Calculated properties

| Compound | Space group | Case | Method | Remark | Result |
|---|---|---|---|---|---|
| Si-H cleavage, Si(GeH3)3-H cluster for SiGe, HF with H3O⁺, aqueous | - | extra explicit H2O: 3, etchant: 1 mol/L, preassociated, pathway: direct, no adduct | LC-ωPBE-D3(BJ)/SMD//B3LYP-D4 | this method missed its lab check | ΔG‡(25 °C, largest rise from reactants or any earlier minimum) 111.8 kJ mol⁻¹; per-bond log10 TST rate (rate in s⁻¹) for 1 M preassociated etchant at T = 25 °C -6.8 |
| amorphous oxide with a metal composition of In:Ga:Zn = 1:2:1 | - | O atom (bonded to 2 Ga and 2 Zn at 1.86 to 2.17 Å), sample 7, generated by quenching, no defect introduced | HSE06 on r²SCAN geometries | such values missed their lab check; a learned potential made the glass; the sign means little, as η is near 1 | C_Q(¹⁷O) 1.15 MHz |
| ligand-exchange pathway from InH2Cl + AlH3 to InH3 + AlH2Cl in the gas phase | - | - | ωB97X-D3(BJ) | - | r(In–H) for the bond formed in the first product 1.72 Å; MBO(In–H) for the new bond in the first product 0.96; Hirshfeld charge q(In) in the first product 0.45 e; new Al–Cl bond length in the second product 2.10 Å; Mayer bond index for the Al-Cl bond formed in the second product 1.18; q(Al) (Hirshfeld, second product) 0.52 e |
| a regular Hf atom (as a self-trapping site) near the interface of amorphous HfO2 on amorphous In3GaZn2O8 | - | 4.0 Å into the amorphous HfO2 from interface 2, at a site bonded to 5 O | HSE06 | one site in one model | net spin magnetic moment in charge state 0 0.00 μ_B |
| fluorinated monoclinic HfO2(001) surface with 7.6 bridging F atoms per nm² | - | O atom (bonded to Ru, and to Hf of the surface) of intact adsorbed RuO4, adsorbed at an areal density of 0.95/nm² | HSE06 ΔSCF on r²SCAN+rVV10 geometries | its lab check passed, but had no case like this; one of several forms of this termination; the surface is metastable, as it has a lower form; less sure, as electrons probably drifted into a level that the hole pulls down | O 1s core ionization energy (relative to the vacuum level of the surface with no adsorbate, calibrated using one experimental peak) 538.44 eV; XPS chemical shift of O 1s from the substrate component 1.96 eV |
| amorphous indium-gallium oxide (1:1 In:Ga) | - | O atom (neighbours Ga at 1.94 Å (which has 4 O), Ga at 1.97 Å (5 O), In at 2.04 Å (4 O)), undefected host, quenched structure no. 7, broadening width 1 eV, energies corrected to reproduce the experimental peak in ZnO | r²SCAN with a full core hole | not checked against measurements; a learned potential made the glass | O K-edge absorption cross section at the 1st of 3 peaks 0.94 Mb; O K-edge XAS peak cross-section (peak 2 of 3) 0.61 Mb; O K-edge XANES intensity at the top of peak 3 of 3 (as a cross section) 0.84 Mb |
| ZrO2 | Pca21 | interstitial Fe | r²SCAN with HSE06 band edges | a lower state may be missing; a further charge may be stable | lower end of the stable charge-state range -2 e |
| amorphous Ga-Zn oxide (Ga:Zn = 2:1) | - | O atom (bonded to 2 Ga and 1 Zn; 3.67 Å from the defect) at an O vacancy with one H 2.8 Å away (charge -1; as H on metal; the missing O was bonded to 2 Ga and 1 Zn; the metals nearest to the vacant site are Ga at 1.5 Å, Ga at 1.5 Å, Zn at 2.6 Å, Ga at 3.5 Å and Zn at 3.5 Å) | r2SCAN | such values missed their lab check; a learned potential made the glass; metals trap two of the electrons | C_Q(¹⁷O) 4.26 MHz; asymmetry parameter of the nuclear quadrupole interaction 0.23 |
| rutile germanium dioxide | - | As dopant on a Ge site next to an As dopant on a Ge site, in the q = 0 charge state | r2SCAN | such values missed their lab check | O 1s ΔBE (initial state, defective minus perfect crystal, 2-atom average at 1.3 Å from the defect center) -0.15 eV; O 1s ΔBE (initial state, defective minus perfect crystal, 2-atom average at 2.4 Å from the defect center) 0.29 eV; O 1s ΔBE (initial state, defective minus perfect crystal, 2-atom average at 2.5 Å from the defect center) -0.23 eV; O 1s ΔBE (initial state, defective minus perfect crystal, 2-atom average at 3.1 Å from the defect center) 0.46 eV; O 1s ΔBE (initial state, defective minus perfect crystal, 2-atom average at 3.2 Å from the defect center) -0.16 eV; O 1s ΔBE (initial state, defective minus perfect crystal, 2-atom average at 3.6 Å from the defect center) 0.09 eV |
| *CH3NH → *CH3N + *H on the Al/Ru-terminated RuAl(110) facet | - | - | r²SCAN+rVV10//rev-vdW-DF2 | the same calculation in rev-vdW-DF2 missed its lab check; the slab's lower magnetic state isn't used | transition-state energy relative to the adsorbed reactant 0.63 eV |
| single Ti-for-Mo substitution in a freestanding 2H-MoS2 monolayer strained in plane to ε_xx = ε_yy = +4% | - | - | HSE06 | - | upper limit of the stable charge-state range 0.00 e; lowest accessible stable charge state q -1 e |
| a Si vacancy near the interface of Si4O5N2 on Si(001) | - | 3.4 Å into the Si from interface 1, at a site bonded to 4 Si | r2SCAN | one site in one model; one charge is only metastable; a nearby site is lower; a lower state of another sort isn't counted; not converged with the cell's size; the same calculation in HSE06 missed its lab check | energy of the -1/-2 charge transition level above the valence-band maximum of silicon 0.82 eV |
| H diffusion along the coincidence interface of Ir(111) with N-terminated TiN(111) | - | matched at 16:13 surface cells, rotated by 13.9°, TiN strained by 0.8% and 0.8% | RPBE | the same calculation in r2SCAN missed its lab check; an idealized interface | interstitial H E_m ∥ [-101] 0.81 eV; interstitial H E_m ∥ [1-21] 0.81 eV |
| NbB2 | P6/mmm | Sb on B's site | PBEsol on r²SCAN geometries | not checked against measurements | solution energy of Sb relative to bulk Sb and bulk B 9.50 eV |
| Ni diffusion along the Rh(111)/Al-terminated α-Al2O3(0001) coincidence interface | - | 3:1 lattice match, 30° rotation, strains of -2.2% and -2.2% in Al2O3 | RPBE | the same calculation in r2SCAN missed its lab check; an idealized interface; the cell's two interfaces act on each other across the thin layer | ΔE for moving the solute from its most stable bulk Rh site to the segregation site (negative = downhill) -0.16 eV |
| bare wurtzite ZnO(10-10) | - | ordered monolayer of the thiol C7H8S (R-SH → RS* + H*, R = benzyl, H* on a surface anion), 2.39 molecules per nm², 2 per cell | BEEF-vdW on rev-vdW-DF2 geometries | not checked against measurements | SAM formation energy per molecule vs the unfunctionalized surface and gas-phase precursor (negative if exothermic) -2.07 eV |
| amorphous Al2O3 on amorphous In3GaZn2O8 | - | O atom (bonded to 1 Ga at 1.84 Å, 1 Zn at 1.96 Å and 1 In at 2.05 Å; 1.5 Å from the defect's centre; 5.9 Å into the amorphous In3GaZn2O8 from the interface) at an O vacancy (charge 0; 6.8 Å into the amorphous In3GaZn2O8 from the interface) in a stack | HSE06 | one small model of the interface; includes a wider rearrangement of the stack; atoms move off their sites | ground-state intrinsic atomic orbital charge q_IAO of O -0.97 e |
| wet-etch reaction in which aqueous OH⁻ breaks the Si-Si bond of silicon modeled as a Si(SiH3)F2-SiH3 cluster | - | without additional explicit water molecules, etchant 1 mol L⁻¹, associative route | DLPNO-CCSD(T)/CBS//B3LYP-D4 plus ωB97M-V/SMD solvation | this method missed its lab check; the change with temperature is unreliable; with so few waters the barrier may be far off | lg(k/s⁻¹) per bond from Eyring theory at 80 °C and c(etchant) = 1 mol/L 8.1 |
| I atom transfer from adsorbed SiCl2I to the Si-terminated Mo5Si3(110) surface, leaving SiCl2* | - | - | r²SCAN+rVV10//rev-vdW-DF2 | the same calculation in rev-vdW-DF2 missed its lab check; the saddle is mainly another motion than the bond's breaking; the top lies below the separated reactants or products | transition-state energy relative to the adsorbed reactant -0.01 eV |
| dissociation of surface-bound SiCl3OCH(CH2N(CH3)2)(CH3) into surface-bound SiCl2OCH(CH2N(CH3)2)(CH3) and Cl on Ni/Si-terminated NiSi(010) (axes b < a < c) | - | - | r²SCAN+rVV10//rev-vdW-DF2 | the same calculation in rev-vdW-DF2 missed its lab check; the surface itself rearranges; it probably has a faster way to split; DFT didn't follow the whole path | transition-state energy relative to the adsorbed reactant 0.70 eV; transition-state energy relative to the gas-phase reactant -0.95 eV |
| β-silicon nitride | - | Al dopant on a Si site next to interstitial H, spin state with total moment 0 μB for defect charge 0 and 1 μB for defect charge -1, metastable form of the defect at charge -1 | HSE06 | one charge is never the lowest (negative U); from an extrapolated curve; such values missed their lab check | E(q = -1, R_eq of q = 0) − E(q = -1, R_eq of q = -1) 1.22 eV; S_HR in charge state -1, from the geometry of charge state 0 22 |
| ferroelectric Pca21-phase Hf0.5Zr0.5O2 with uncompensated V_O (1.56% of O sites) | - | (111) film, 0% biaxial strain, Hf16Zr16O63 SQS cell, homogeneous polarization switching via Pbcm with O crossing the cation planes | r²SCAN+rVV10 | this method missed its lab check; real films switch at far lower fields | forward intrinsic coercive field (maximum-slope estimate from the switching path) 15.2 MV/cm; ideal coercive field from the steepest point of the switching energy profile, backward 15.7 MV/cm |
| amorphous In-Ga oxide (In:Ga = 2:1) | - | In atom (bonded to 5 O; 3.83 Å from the defect) at interstitial H (charge -1; as a hydroxyl; nearest metals In at 2.1 Å, In at 2.4 Å, In at 2.4 Å, In at 2.7 Å and In at 2.8 Å) | HSE06 on r²SCAN geometries | such values missed their lab check, which had only other elements; a learned potential made the glass; the structure isn't a minimum in HSE06; it may ionize in a larger cell; metals trap two of the electrons, and in HSE06 such forms are almost never as stable as charge +1; the sign means little, as η is near 1 | quadrupole coupling constant C_Q of ¹¹⁵In 176 MHz |
| hydroxylated (0001) surface of α-Al2O3 with a bridging OH density of 15.3 nm⁻² | - | Cl atom (in Cl2Zr; bonded to Zr; one of 2 alike) of the adsorbed product of the step O-H* + O-ZrCl3* → (O)2ZrCl2* + HCl (earlier: ZrCl4 binds at O-H and loses Cl as HCl), adsorbed at an areal density of 0.73/nm² | PBEsol ΔSCF on r²SCAN+rVV10 geometries | its lab check passed, but had no case like this; the product may have lower forms | Cl 2p3/2 core ionization energy (relative to the vacuum level of the surface with no adsorbate, calibrated using one experimental peak) 202.61 eV |